DFT results

| Compound | Space group | Case | Theory | Remark | Result |
|---|---|---|---|---|---|
| α-cristobalite SiO2(101) with 4.9 single silanols per nm² | - | reaction O-GaEt2* + NH2 → O-GaEt(CH2CH2)* + NH3 (hydrogen abstraction by a radical; following O-H* + GaEt3 → O-GaEt2* + C2H6; the grafted Ga is bonded to one O and one OH of the surface), 1.63 nm² cell | transition-state theory on RPBE//r2SCAN+rVV10 | not checked against measurements; depends by tenths of an eV on whether the radical is hydrogen-bonded; depends on whether the radical takes a hydrogen bond | log10 of the barrier-crossing rate in s⁻¹ per vacant site from the gas phase at 200 °C and 1 Torr 3.9; log10 of the barrier-crossing rate in s⁻¹ per vacant site from the gas phase at 300 °C and 1 Torr 3.5; log10 of the barrier-crossing rate in s⁻¹ per vacant site from the gas phase at 400 °C and 1 Torr 3.3 |
| amorphous Ga-Zn oxide (Ga:Zn = 1:5) | - | O atom (bonded to 2 Ga and 1 Zn; 2.88 Å from the defect) at an O vacancy (charge +2; the missing O was bonded to 1 Ga and 3 Zn; nearest metals Zn at 2.2 Å, Zn at 2.4 Å, Zn at 2.8 Å, Ga at 2.9 Å and Ga at 3.1 Å) | DFT-r2SCAN | such values missed their lab check; a learned potential made the glass; includes a lasting rearrangement of the glass | C_Q (e²qQ/h) of ¹⁷O 6.57 MHz; electric field gradient asymmetry parameter 0.56 |
| V_As defect in the interface region of HfO$_{2}$ on GaAs(110) | - | site 3.1 Å inside GaAs from interface 1, where the upper (110) face of GaAs meets HfO$_{2}$, with 4 Ga nearest neighbours | DFT-HSE06 | one site in one model; the defect moves or rebonds away from this site | total spin moment in charge state -3 0.00 μB; closest Ga–Ga distance across the vacancy at charge -3 2.37 Å |
| non-crystalline In-Ga oxide of metal composition In:Ga = 3:1 | - | O atom (neighbours In at 2.07 Å (which has 6 O), In at 2.10 Å (4 O), In at 2.11 Å (5 O); 2.62 Å from the defect) at an O vacancy holding one H (charge -1; as H on metal; the missing O was bonded to 4 In; nearest metals In at 1.7 Å, In at 2.3 Å, In at 2.4 Å, In at 2.7 Å and In at 3.2 Å) | r2SCAN ΔSCF | not checked against measurements; a learned potential made the glass; it may ionize in a larger cell; metals trap two of the electrons, and in HSE06 such forms are almost never as stable as charge +1; without the cell's charged background, about 0.2 eV higher per unit of positive charge | O 1s chemical shift in binding energy, referenced to the average of all O sites in the defect-free film -0.73 eV |
| Nb3Al | Pm-3n | free-standing 1.76 nm thick (100) film, 13 atomic layers, both faces Al/Nb-terminated, 300 K, current along the more conductive in-plane <100> axis | DFT-r2SCAN | not checked against measurements; magnetic here, unlike the bulk, perhaps spuriously; functionals differ widely on its moments | width-normalized ballistic conductance 9.57 G₀/nm; Sharvin conductance per unit area 0.422 ×10¹⁵ S/m²; Sharvin conductance per unit area relative to the bulk value 0.438; (σ/τ)/(σ/τ)_bulk at equal constant τ 0.273; max(G$_{up}$, G$_{down}$)/G$_{total}$ in the ballistic limit 50 % |
| alpha-Al$_{2}$O$_{3}$ | - | Pd replacing Al, charge -2, spin 1/2, about C1 symmetry, nucleus: O with 3 Al at 1.75 to 1.87 Å and 1 Pd at 2.13 Å, 2.13 Å from the atom with the most spin | r2SCAN on HSE06 geometries | in a test radical the isotropic part was over 25% off the all-electron value | ¹⁷O isotropic hyperfine coupling constant -8.62 MHz; electron–nuclear dipolar coupling constant T for ¹⁷O (A∥ = A$_{iso}$ + 2T) -3.80 MHz |
| the reactant complex of the gas-phase protolysis WOF4 + PH3 → WO(PH2)F3 + HF | - | singlet | r2SCAN-D4//ωB97X-D3(BJ) | not checked against measurements | enthalpy minus the summed enthalpies of the isolated reactants, all at 298 K -43.6 kJ/mol |
| hexagonal TaN (tantalum nitride) | P$\bar{6}$m2 | vacancy-mediated migration of Ga, on the N sublattice, in a pair with one N vacancy | DFT-r2SCAN | - | net atomic charge of Ga from Bader analysis, lowest-energy state -0.92 e; μ(Ga) in the lowest-energy state 0 μB; defect-induced volume change upon relaxation, lowest-energy state 13.3 Å3; shortest Ga-Ta distance in the lowest-energy state 2.34 Å; shortest Ga-N distance in the lowest-energy state 2.94 Å |